DFT results

PtAu (space group P4/mmm, tetragonal)
functional: PW91
ΔE_mix vs. Fm-3m Pt and Fm-3m Au: 98.43 meV/atom